Calculations on Si3GeC2 in P21 with optB86b-vdW (remark: doubtful: it includes the strain energy of another functional's geometry) yield an E_mix (ref. SiGe and SiC, both Cmc21) of -72.40 meV atom⁻¹.